First-principles data

Task: estimate the r2SCAN result for a neutral Ga vacancy (site 1 of 3) in Ga3Al3P4As2 in P3m1 (48-atom cell, from the pure elements).
Answer: ΔE<sub>f</sub> 4.62 eV

Task: estimate the SevenNet-0+D3(BJ) (machine-learned potential) result for a neutral P vacancy (site 1 of 6) in GaB2P3 in Cm (24-atom cell, from the pure elements) (remark: doubtful: the cell, or its vacuum, may be too small for this result).
Answer: ΔE<sub>f</sub> 3.79 eV

Q: What does PBEsol give for a neutral vacancy on the cobalt sublattice (6-fold site) in cobalt nickel selenide Co<sub>5</sub>NiSe<sub>8</sub> in I-4m2 (28-atom cell, from the pure elements)?
A: The ΔE<sub>f</sub> is 1.63 eV.

Q: What does PET-MAD-S 1.6 (machine-learned potential) give for a neutral vacancy on the niobium sublattice (site 4 of 5) in Nb-W-Zn compound Nb<sub>14</sub>WZn in P4/mmm (32-atom cell, from the pure elements)?
A: The ΔE<sub>f</sub> is 3.09 eV.

Q: What does r2SCAN give for a neutral vacancy on the tellurium sublattice (6-fold site) in a sheet of Bi<sub>2</sub>Sb<sub>2</sub>S<sub>3</sub>Te<sub>3</sub> (20-atom cell, from the pure elements)?
A: The ΔE<sub>f</sub> is 1.36 eV.

Task: estimate the r2SCAN result for a neutral vacancy on the platinum sublattice in Fe-Pt compound FePt<sub>3</sub> in P6<sub>3</sub>/mmc (24-atom cell, Pt-rich).
Answer: ΔE<sub>f</sub> 1.38 eV

Q: What does PBEsol give for a neutral Co-on-Ti antisite in Ti2RhCo5 in I4/mmm (32-atom cell, from the pure elements) (remark: doubtful: the cells may be in different spin or electronic states, so their differences needn't come from the stated change)?
A: The ΔE<sub>f</sub> is 2.00 eV.

Task: estimate the SOGGA11 result for a neutral P-on-In antisite (site 2 of 3) in In7GaP8 in Fmm2 (32-atom cell, from the pure elements).
Answer: ΔE<sub>f</sub> 2.20 eV